The (100) surface of Sr3SiCl2 (space group Immm) (12.2 Å film) was studied in PET-MAD-S 1.6 (machine-learned potential), where its specific surface energy equals 0.43 J/m².

The (11-20) surface of SrAs (space group P-6m2) (9.6 Å film) was studied in optB88-vdW (remark: doubtful: it includes the strain energy of another functional's geometry), where its specific surface energy equals 0.93 J/m².

Within rev-vdW-DF2, a (112̄0)-oriented MoTi₃C₄ surface (space group R3̄m) (slab thickness = 6.1 Å) (remark: doubtful: it includes the strain energy of another functional's geometry) is found to have a specific surface energy of 3.64 J/m².

a (010)-oriented BiSeI surface (space group Pnma) (slab thickness = 4.2 Å) was studied in PBEsol, where its specific surface energy equals 0.24 J/m².